| Crystal | Symmetry | System | Theory | Volume [Å³/atom] |
|---|---|---|---|---|
| CoAuNi2Si4 | Pm, no. 6 | -1% biaxial strain in the (001) plane | DFT (PBEsol) | 13 |